Q: What does DFT (PBEsol) give for hafnium antimonide (Hf2Sb) (I4/mmm)?
A: The mass per unit volume is 12.42 g/cm3, the ΔE vs. competing phases is 31 meV per atom and the DOS at the Fermi level is 0.64 per eV per atom.

Q: What does r2SCAN meta-GGA give for titanium osmium oxide (Ti4Os2O) (Fd-3m)?
A: The mass per unit volume is 10.00 g/cm3, the ΔE vs. competing phases is 137 meV per atom, the cohesive energy E_c is 6.58 eV per atom and the DOS at the Fermi level is 0.58 per eV per atom.